{"formula": "CrMn2", "sg": "Fd-3m", "xc": "MACE-MPA-0 (machine-learned potential)", "enthalpy of formation [eV/atom]": 0.1}
{"formula": "MgPd5Zn2", "sg": "I4/mmm", "xc": "PBEsol", "elastic stiffness constant C33 [GPa]": 181.6, "elastic stiffness constant C44 [GPa]": 96.21, "ν (Hill average)": 0.336, "longitudinal sound velocity vl (polycrystalline) [km/s]": 4.852, "transverse sound velocity vt of the polycrystalline aggregate [km/s]": 2.411, "Debye temperature derived from elastic moduli [K]": 331.7}
{"formula": "WO3 (tungstia)", "sg": "P21/c", "xc": "PBEsol", "enthalpy of formation [eV/atom]": -2.2, "measured": "WO3 (monoclinic, P21/c): formation enthalpy = -842.7 kJ/mol (298 K)"}
{"formula": "TaW2ReS8", "sg": "Cm", "case": "uniaxially strained by -1% along [001]", "xc": "rev-vdW-DF2", "atomic volume [Å3/atom]": 18}
{"formula": "CoSn4", "sg": "P4/nbm", "case": "+1% biaxial strain in the (001) plane", "xc": "AM05", "atomic volume [Å3/atom]": 22}
{"formula": "Hf2VS4Te2", "sg": "Cm", "xc": "MS1", "computed electronic band gap [eV]": 0.0}
{"formula": "NaLiTiTeO6", "sg": "R3", "xc": "r²SCAN", "enthalpy of formation [eV/atom]": -2.2}
{"formula": "RbZnInCl6", "sg": "P312", "xc": "optPBE-vdW", "elastic stiffness constant C13 [GPa]": 15.08, "elastic stiffness constant C33 [GPa]": 18.08, "elastic stiffness constant C44 [GPa]": 9.19, "ν (Hill average)": 0.332, "longitudinal sound velocity vl (polycrystalline) [km/s]": 3.213, "transverse sound velocity vt of the polycrystalline aggregate [km/s]": 1.613}
{"formula": "AgCuIn2S4", "sg": "I-42m", "xc": "PBEsol+D3(BJ)", "enthalpy of formation [eV/atom]": -0.6}
{"formula": "NbPt3S3Se5", "sg": "P3m1", "xc": "r2SCAN+D3(BJ)", "atomic volume [Å3/atom]": 21}
{"formula": "Ti6Co5Ir", "sg": "Immm", "xc": "HSE06", "remark": "doubtful: it includes the strain energy of another functional's geometry", "enthalpy of formation [eV/atom]": -0.7}
{"formula": "NbWB2", "sg": "Amm2", "xc": "r²SCAN", "atomic volume [Å3/atom]": 11}